Computed values

## Ga2PSb in P3m1, #156, (11-20) slab, 8.3 Å film
GGA-PBEsol results
remark: doubtful: it includes the strain energy of another functional's geometry
surface energy: 0.47 J/m2

## rubidium trisulfide in Cmc21, #36, (100) slab, 3.8 Å film
PBE+D3(BJ) results
remark: doubtful: it includes the strain energy of another functional's geometry
surface energy: 0.41 J/m2

## NiCu5 in P4/mmm, (110) surface, 5.3 Å film
rSCAN results
remark: doubtful: it includes the strain energy of another functional's geometry
surface energy: 1.86 J/m2

## hcp Y in P63/mmc, (10-11) surface, 8.2 Å film
WC results
remark: doubtful: it includes the strain energy of another functional's geometry
surface energy: 1.08 J/m2

## stishovite (silica), (100) slab, 6.4 Å film
GGA-PBE results
surface energy: 0.98 J/m2
experiment: SiO2 (phase not stated): mean surface energy 0.307 J/m² (silica)

## InGa2PAs2 in Imm2, #44, (100) slab, 6.1 Å film
MACE-MPA-0+D3(BJ) (machine-learned potential) results
surface energy: 0.80 J/m2

## SiGe2N4 in P21/m, #11, (010) slab, 6.0 Å film
GGA-PBEsol results
surface energy: 2.28 J/m2

## InVC2 in R3m, #160, (11-20) slab, 6.8 Å film
GGA-PBEsol results
surface energy: 1.67 J/m2

## Fe2Co5 in C2/m, #12, (100) slab, 11.8 Å film
DFT-LDA results
remark: doubtful: it includes the strain energy of another functional's geometry
surface energy: 3.69 J/m2

## MgMnMo2N4 in P-3m1, #164, (11-20) slab, 7.1 Å film
GGA-PBEsol results
surface energy: 2.92 J/m2

## CsVAs2Te7 in C2, #5, (100) slab, 10.6 Å film
AM05 results
remark: doubtful: it includes the strain energy of another functional's geometry
surface energy: 0.16 J/m2

## vacancy-ordered double perovskite cesium hexabromoplatinate in Fm-3m, #225, (110) slab, 15.0 Å film
PET-OMat-S (machine-learned potential) results
surface energy: 0.06 J/m2

## coloradoite (mercury telluride), (110) slab, 4.7 Å film
SevenNet-0 (machine-learned potential) results
surface energy: 0.04 J/m2

## RuIrNiSi6 in Imm2, #44, (100) slab, 3.9 Å film
MACE-MPA-0 (machine-learned potential) results
surface energy: 1.29 J/m2

## CoPdSi2 in P21, #4, (001) slab, 9.2 Å film
revPBE results
remark: doubtful: it includes the strain energy of another functional's geometry
surface energy: 1.14 J/m2

## Cu3Al in Pmmn, #59, (100) slab, 4.2 Å film
PET-OMAD-S (machine-learned potential) results
surface energy: 1.50 J/m2

## CoNiSi4 in P4/mmm, #123, (101) slab, 12.4 Å film
PW91 results
remark: doubtful: it includes the strain energy of another functional's geometry
surface energy: 1.34 J/m2

## RbMo3Te3 in P63/m, #176, (0001) slab, 11.4 Å film
PET-OMAD-S (machine-learned potential) results
surface energy: 0.76 J/m2

## TaWMo in P3m1, #156, (11-20) slab, 9.1 Å film
GGA-PBE results
surface energy: 2.88 J/m2

## PtCuSn2 in P-3m1, (10-10) surface, 3.5 Å film
DFT-LDA results
surface energy: 1.04 J/m2

## SrNi2As2 in I4/mmm, #139, (100) slab, 4.2 Å film
GGA-PBE results
surface energy: 0.70 J/m2

## TaVO5 in P21/m, (010) surface, 3.7 Å film
r²SCAN results
surface energy: 0.60 J/m2

## CdHgSeTe in R3m, #160, (11-20) slab, 8.9 Å film
PBE+D3 results
remark: doubtful: it includes the strain energy of another functional's geometry
surface energy: 0.30 J/m2

## wurtzite zinc sulfide in P63mc, #186, (10-10) slab, 6.7 Å film
GGA-PBEsol results
remark: doubtful: it includes the strain energy of another functional's geometry
surface energy: 0.46 J/m2